DFT results

crystal	case	functional	remark	result
elementary step CH₃C(O)O* + * → CH₂C(O)O* + H* on Mo(110)	-	rev-vdW-DF2	not checked against measurements	reaction energy with each species adsorbed separately -0.21 eV
clean copper (111) surface	reaction [C8H17S]* + HfCl4 → Cl* + [C8H17S]HfCl3 at a full inhibitor layer of 1-octanethiol (bound by OctSH → C8H17S* + ½ H2; 6.1 per nm²), less one molecule per cell,, 1.48 nm² cell	optB88-vdW//r²SCAN+rVV10	not checked against measurements; the separated products may be too high	net reaction energy with reactants and products at infinite separation 1.62 eV